Computed values

Compound & Symmetry & Method & Remark & Result \\
\hline
BiMgSbO6 & P42nm & r²SCAN+rVV10 & - & shear modulus 86 GPa; Young's modulus 221 GPa \\
Ba6CdNi2W3O18 & P-3m1 & r2SCAN & - & density 7.69 g/cm³; energy above competing phases 5 meV/atom; cohesive energy 5.88 eV/atom \\
Ga13Al14Ge2As27 & R3 & r²SCANh & - & net magnetic moment 0.0 μB per atom \\
PdCu5Au6 & P4/mmm & r2SCAN & - & formation energy -0.1 eV per atom \\
Cu2MgTiO4 & C2/m & HSE06 & - & theoretical band gap 2.1 eV \\
RhSbSe(201) surface & P213 & r2SCAN & - & surface energy 1.2 J/m² \\
SnGeP4N8 & Pc & r²SCAN+rVV10 & - & shear modulus 76 GPa; Young's modulus 183 GPa \\
Au2SiS3 & C222 & r²SCAN+rVV10 & - & volume 24 Å³ per atom \\
TiP-type HfAs & - & r2SCAN & - & volume 20 Å³ per atom \\
RaTiN2 & P21/c & HSE06 & - & theoretical least direct gap 2.58 eV; theoretical band gap with spin-orbit coupling 2.58 eV \\
TmLu3Al8 & Pmmm & r2SCAN & 4f moments left out & net magnetic moment 0.0 μB per atom \\
InGaSeS & R3m & HSE06 & - & theoretical least direct gap 1.71 eV; theoretical band gap with spin-orbit coupling 1.70 eV \\
CsIr2Si2 & I4/mmm & r²SCAN+rVV10 & - & net magnetic moment 0.0 μB per atom \\
Al2V4O13 & C2/m & r2SCAN & - & formation energy -2.7 eV per atom \\
SrCa3SnSi & R-3m & HSE06 & - & net magnetic moment 0.0 μB per atom \\
SrTeSe2 & P-421m & r²SCAN+rVV10 & - & formation energy -1.2 eV per atom \\